First-principles data

Calculations on Ca2MgO3 (space group P-3m1) with QSGW yield a minimum direct band gap (QSGW) of 8.29 eV.

With r2SCAN, we obtain for a neutral W vacancy (VW) in monoclinic magnesium tungsten oxide (MgWO$_4$) (space group C2/m, no. 12) (W-rich growth conditions) a defect formation enthalpy ΔH$_f$ of 12.49 eV.